Q: What does PBEsol + Landauer transport give for C interstitial at the asymmetric Σ27 (1 -4 1)/(-11 -4 5) grain boundary in bcc Mo (θ = 35.4°) (site ranked 3 of 67 from the most stable by a learned potential, 0.79 solute atoms per nm²) (remark: the same calculation in r2SCAN missed its lab check on pure metals' clean boundaries)?
A: The segregation-induced change in GB specific resistance is 0.007 fΩ m², the specific resistance is 0.916 fΩ m², the mean electron reflectivity seen from the (1 -4 1) grain is 53.9 %, the mean electron reflectivity seen from the (-11 -4 5) grain is 53.2 % and the areal Landauer conductance is 0.5850 ×10¹⁵ S/m².

Task: estimate the r²SCAN-D4/SMD//B3LYP-D4 result for the aqueous cleavage of the Si-O bond of Si(OH)2F-OSiH3 (a cluster model of SiO2) by water (helped by NH4⁺) (3 further explicit waters, etchant at 1 mol/L, associative path) (remark: this method missed its lab check; in ωB97M-V/SMD it lies below a neighboring minimum, so is no barrier from that side).
Answer: relative free energy of the second transition structure (H transfer) at 25 °C, with the sum of the isolated reactants set to zero 38.4 kJ/mol and ΔG‡ for H transfer via TS3 measured from the separated reactants at 25 °C 46.2 kJ/mol

Q: What does PBEsol ΔSCF on r²SCAN+rVV10 geometries give for a Cl atom (in BCl2; bonded to B) of reacted BCl3 (split into BCl2 (on Ir) and Cl (on Ir)) on bare (111)-oriented iridium surface (coverage 0.98 per nm²) (remark: its lab check passed, but had no case like this; other products may be lower)?
A: The Cl 2p3/2 binding energy (referenced to the Fermi level, calibrated to one measured line) is 199.18 eV.

Q: What does rev-vdW-DF2 give for AlH2Cp adsorbed on Al-terminated θ-CuAl2(001) (remark: this method missed its lab check on binding energies)?
A: The Gibbs adsorption energy within the harmonic approximation at 200 °C and 10 Pa is -0.41 eV, the Gibbs adsorption energy within the harmonic approximation at 300 °C and 10 Pa is -0.14 eV and the Gibbs adsorption energy within the harmonic approximation at 400 °C and 10 Pa is 0.12 eV.

Task: estimate the B2GP-PLYP-D3(BJ)//ωB97X-D3(BJ) result for the gas-phase dissociative electron attachment e⁻ + GaMe2(NiPr2) → GaMe2 + NiPr2⁻ (remark: not checked against measurements).
Answer: minimum energy thermochemically required for the reaction at 0 K 2.70 eV

Task: estimate the B2GP-PLYP-D3(BJ)//ωB97X-D3(BJ) result for gaseous InHMeCl (name: chlorohydrido(methyl)indium) (remark: not checked against measurements).
Answer: vertical ionisation energy (VIE) 10.15 eV, adiabatic IE 9.26 eV, vertical first electron affinity 0.12 eV, adiabatic electron affinity E_ea 0.89 eV and VDE (anion) 1.81 eV

Q: What does transition-state theory on rev-vdW-DF2//r²SCAN+rVV10 give for MoO2Cl2 adsorbed on a full inhibitor layer of butylphosphonic acid (bound by BuPO3H2 + H* → PC4H10O3* + H2; 5.1 per nm²), less one molecule per cell, on Si(100)-(2×1), with one H on each dimer atom (1.18 nm² cell, gas at 10 Pa) (remark: not checked against measurements; with estimated vibrations)?
A: The log10 θ_mol,eq (fractional, non-reactive) at 400 °C is -8.8.

Q: What does DFT (r2SCAN) give for Al2O3/Al0.25Ga0.75N(0001) interface with a nearby oxygen vacancy (3.0 Å into the amorphous Al2O3 from interface 1, the Ga face, (0001), of Al0.25Ga0.75N against Al2O3, at a site bonded to 4 Al) (remark: one site in one model; a lower structure may be missing; the same calculation in HSE06 missed its lab check)?
A: The +2/+1 CTL relative to the Al0.25Ga0.75N VBM is 2.60 eV.

Task: estimate the r²SCAN ΔSCF result for an In atom (neighbours O at 2.10, 2.10, 2.11, 2.14 and 2.23 Å; nearest metal In at 3.09 Å) in amorphous In-Zn oxide (In:Zn = 2:1) (defect-free, quenched sample 2) (remark: not checked against measurements; a learned potential made the glass).
Answer: In 3d chemical shift in binding energy, referenced to the average of all In sites in the defect-free film -0.11 eV

Q: What does r²SCAN-D4//ωB97X-D3(BJ) give for the gas-phase reaction Si(CH3)3(OCH3) + C6H5OH → Si(CH3)3(OC6H5) + CH3OH (second reactant: a molecular model of a phenolic hydroxyl; surface modeled: an oxidised carbon mask, or a resist) (remark: not checked against measurements)?
A: The singlet TS enthalpy relative to isolated reactants (T = 298 K) is 109.3 kJ/mol.

Q: What does RPBE on rescaled r²SCAN geometries give for a self-supporting film (orientation (110), thickness 0.25 nm) of cubic copper (Cu) in Fm-3m, cubic (2 atomic layers)?
A: The N(E_F) is 0.409 states/(eV atom).

Q: What does LAK on r²SCAN geometries give for an In atom (neighbours O at 2.11, 2.15, 2.16, 2.17 and 2.20 Å; nearest metal Ga at 3.22 Å; 6.38 Å from the defect) at an O vacancy holding one H (charge 0; as H on metal; the missing O was bonded to 2 In, 1 Ga and 1 Zn; nearest metals Zn at 2.0 Å, In at 2.3 Å, In at 2.3 Å, Ga at 2.3 Å and Ga at 3.3 Å) in amorphous 4:1:1 indium-gallium-zinc oxide (remark: not checked against measurements; a learned potential made the glass; it may ionize in a larger cell; the isotropic part lacks core polarization; this form is never the stable one in HSE06)?
A: The isotropic part of the ¹¹⁵In hyperfine tensor is 110 MHz, the ¹¹⁵In hyperfine interaction along the principal axis of weakest coupling is 108 MHz, the principal hyperfine parameter A_ii of ¹¹⁵In (second largest in magnitude) is 108 MHz and the ¹¹⁵In hyperfine coupling tensor principal component (largest in magnitude) is 115 MHz.

Task: estimate the r²SCAN+rVV10 result for ZnMe2 adsorbed on bare β-Ga2O3(010) (coverage 0.73 per nm², intact) (remark: the surface is metastable, as it has a lower form; at best metastable, as a reacted form is lower in r2SCAN+rVV10).
Answer: minimum Zn-Ga distance between adsorbate Zn and surface Ga 2.41 angstrom, minimum C-Ga distance between adsorbate C and surface Ga 2.10 angstrom, minimum Zn-O distance between adsorbate Zn and surface O 1.99 angstrom, maximum adsorption-induced Zn–C bond length change 0.253 angstrom and maximum adsorption-induced C–H bond length change 0.019 angstrom

Task: estimate the r²SCAN+rVV10//rev-vdW-DF2 result for an adlayer of NH3 on Co/Si-terminated CoSi2(110) (1.21 nm² cell) (remark: not checked against measurements; at best metastable in rev-vdW-DF2; the program warned about an electronic state).
Answer: mean adsorption energy per adsorbate at 6.6 per nm² (negative values mean binding) -0.51 eV

Task: estimate the DFT (LDA) result for ZB GaN containing 16.7% lanthanum (cation basis) (stress-free, one quasi-random Ga40La8N48 cell) (remark: the same calculation in HSE06 missed its lab check).
Answer: calculated E_gap (counting any defect levels) 1.4 eV

Q: What does r²SCAN + defect scattering theory give for MoSi2 in I4/mmm (remark: not checked against measurements; this defect holds the excess only below a site fraction of about 6e-09 at 400 °C; only the initial slope, as a whole at.% may add far less; may not be converged with the cell's size)?
A: The residual resistivity per at.% excess Mo in the dilute limit, with Si vacancies as the compensating defect is 699 micro-ohm cm.

Q: What does binary-encounter-Bethe (BEB) theory on Hartree-Fock orbitals with an ωB97M-V threshold give for gaseous PtS2 (name: platinum disulfide) (remark: not checked against measurements; its ionization threshold is unsure; Hartree-Fock's electronic state may differ from DFT's; spin-contaminated)?
A: The maximum of the total ionization cross section σ_ion(E) for electron collisions is 12.1 Å² and the electron energy E_max at peak ionization cross section is 70 eV.

Task: estimate the DD-r²SCAN result for Fe on the Si site in quartz (silica) in P3221, trigonal (net spin 3 μB at charge +1 and 4 μB at charge 0) (remark: such values missed their lab check).
Answer: E_rel (q = +1, from the q = 0 geometry) 1.72 eV, S_HR in charge state +1, from the geometry of charge state 0 55, effective phonon energy at charge +1, +1/0 configuration coordinate 26 meV, E_rel (q = 0, from the q = +1 geometry) 1.30 eV, S_HR in charge state 0, from the geometry of charge state +1 39 and effective phonon energy at charge 0, +1/0 configuration coordinate 26 meV

Task: estimate the ωB97M-V/SMD//B3LYP-D4 with 12 explicit outer waters result for the aqueous species Mn(C2H8N2)(H2O)4²⁺ (octahedral, sextet, ligand bound by 2 amine N; ligand, in any protonation state: ethylenediamine) (remark: a structure keeps a stray imaginary mode).
Answer: combined IAO charge of all outer-sphere H2O molecules 0.38 e

Q: What does CCSD(T)//PBE0-D3(BJ) give for the gas-phase reaction TeCl(OH) → TeCl + OH (remark: not checked against measurements; spin-orbit coupling is treated only roughly)?
A: The bond dissociation energy at 298 K (as an enthalpy) is 264.1 kJ/mol.

Task: estimate the ωB97M-V/SMD//B3LYP-D4 result for the first transition state (TS1) for breaking the Si-N bond of the Si3N4 model cluster Si(NH2)2(OH)-NH2 with H3PO4 in water (3 further explicit waters, etchant at 1 mol/L, associative path; at this point: Si-O forms and H transfer).
Answer: Si-N Wiberg bond order (bond to the leaving group) 0.88, partial charge on the central Si from IAO population analysis 1.80 e, leaving N atom charge (IAO) -1.04 e and Wiberg index of the developing Si···O bond 0.18

Task: estimate the PBE0-D3(BJ) result for the gas-phase reaction Rh(MeCp)(chd) → Rh(cyclo[CH2CHCHCHCHCH]) + cyclo[C(CH3)CHCH2CHCH] (chd: 1,3-cyclohexadiene) (remark: not checked against measurements; a ground state's spin is unsure).
Answer: molar reaction enthalpy at 298 K 349.8 kJ/mol and reaction entropy at 298 K and 1 bar 202 J/(mol K)

Task: estimate the rev-vdW-DF2//r²SCAN+rVV10 result for the reaction RuO3(OH)* + H2 → (RuO3(OH)·H2)* (with its H-H bond parted) on amorphous HfO2 with 6.7 OH per nm², carrying the product of O-H* + RuO4 → O-RuO3(OH)* (1.19 nm² cell) (remark: not checked against measurements; one patch of a glass that a learned potential made).
Answer: activation barrier from the adsorbed state 0.19 eV, ΔE_TS (vs. separated reactants) 0.08 eV and ΔE_rxn (separated reactants → adsorbed products) -3.05 eV

Q: What does LC-ωPBE-D3(BJ)/SMD//B3LYP-D4 with no outer waters give for the aqueous conversion of [Zn(C2H2O2S)(H2O)4] (octahedral, singlet, ligand bound by 1 carboxyl O and 1 thiol S) to [Zn(C2H2O2S)(H2O)3] (trigonal bipyramidal, singlet, ligand bound by 1 carboxyl O and 1 thiol S) (balanced by liquid water; ligand, in any protonation state: thioglycolate) (remark: not checked against measurements)?
A: The standard Gibbs energy difference (products − reactants) at 25 °C is -15.6 kJ/mol.

Task: estimate the r²SCAN-D4//ωB97X-D3(BJ) result for gaseous HNO (name: nitroxyl) (remark: not checked against measurements).
Answer: vertical ionisation energy (VIE) 10.32 eV, adiabatic IE 9.97 eV, adiabatic electron affinity E_ea 0.59 eV and VDE (anion) 1.00 eV

Task: estimate the r²SCAN+rVV10 result for one He atom in amorphous phase of Ta2O5 (at one cell's lowest site, centred 2.79 Å from the nearest atom of the undisturbed glass, closest contact He to O 2.80 Å, at rest) (remark: a learned potential made the glass).
Answer: highest harmonic normal-mode frequency of the gas species with the glass network fixed 190 cm^-1, 2nd highest harmonic vibrational wavenumber of the guest in the rigid glass 120 cm^-1 and 3rd highest harmonic frequency of the guest (host atoms fixed) 70 cm^-1

Q: What does r²SCAN-D4//PBE0-D3(BJ) give for the gas-phase reaction BiI3 + H2O → BiI2(OH) + HI (remark: not checked against measurements)?
A: The enthalpy change of the reaction at 298 K is 93.3 kJ/mol.

Q: What does PBEsol on HSE06 geometries give for a N-on-Ga antisite defect in wurtzite gallium nitride (charge +1, spin 1/2, about C3v symmetry, nucleus: Ga with 4 N at 1.91 to 2.04 Å, 2.91 Å from the atom with the most spin, mean of 3 alike) (remark: the isotropic part lacks core polarization)?
A: The gallium-69 contact hyperfine constant is 85.7 MHz and the Ga-69 dipolar hyperfine constant A_dip (A∥ = A_iso + 2A_dip) is 8.50 MHz.

Q: What does scalar-relativistic CCSD(T) give for an isolated pair of neutral Mo and Hg atoms (lowest electronic state found, head-on collision, by centre-of-mass energy) (remark: not checked against measurements)?
A: The classical turning point at 1 eV is 2.339 angstrom, the classical turning point at 3 eV is 2.127 angstrom, the classical turning point at 10 eV is 1.843 angstrom, the classical turning point at 30 eV is 1.550 angstrom, the classical turning point at 100 eV is 1.234 angstrom and the classical turning point at 300 eV is 0.981 angstrom.

Task: estimate the r²SCAN + Boltzmann transport with a constant relaxation time result for tetragonal BaAg2Sn2 in I4/mmm, tetragonal (r2SCAN structure) (remark: this method missed its lab check on Hall coefficients for a constant mean free path).
Answer: low-field ordinary Hall constant at 295 K for a field applied along the a direction (positive if hole-like) 2.16 ×10⁻¹⁰ m³/C, low-field ordinary R_H (295 K, H ∥ c) -0.130 ×10⁻¹⁰ m³/C and directional mean of the ordinary Hall coefficient for ω_cτ ≪ 1 at 295 K (R_H < 0 for electrons) 1.40 ×10⁻¹⁰ m³/C

Q: What does ωB97M-V//ωB97X-D3(BJ) give for the gas-phase reaction MoOCl4 + B(OH)(OSiH3)2 → MoO(OB(OSiH3)2)Cl3 + HCl (second reactant: a molecular model of boron's hydroxyl; surface modeled: silica) (remark: not checked against measurements)?
A: The singlet TS enthalpy relative to isolated reactants (T = 298 K) is 23.3 kJ/mol.

Q: What does r²SCAN+rVV10 give for atomic F adsorbed on fluorinated α-Al2O3(0001), with 5.1 terminal F and 5.1 bridging F per nm² (coverage 0.73 per nm²) (remark: a bond of the surface opens)?
A: The sum of the net atomic Bader charges over the adsorbate is -0.79 e, the vacuum level shift ΔE_vac due to adsorption is 0.11 eV and the modulus of the adsorbate's Hirshfeld-projected spin magnetic moment is 0.11 μ_B.